Computed values

According to HSE06 hybrid DFT, Ge2NpRh2 (space group No. 139) ([001] axis strained uniaxially by +1.5%) has a magnetic moment of 0.85 μB/atom.
At the MS-PBEl level, C2CuN2Se2 (space group No. 12) (at 0.5 GPa) shows a magnetic moment of 0.10 μB/atom.